Simulation summary

PBE predicts that AuCuSn2 in No. 44 has a longest distance from Au to its first shell of neighbours of 2.934 Å.
AM05 gives tetragonal sodium borohydride in No. 137 a formation energy of -0.28 eV per atom. As measured, NaBH4 (Fm-3m) has a formation enthalpy of -188.6 kJ/mol, or -0.3258 eV/atom (298 K).
PBE gives Li2I3 in No. 167 (at 8 gigapascals) a calculated band gap of 0.00 eV.
PBEsol gives Ru4HfZrSi4 in No. 123 a calculated band gap of 0.00 eV.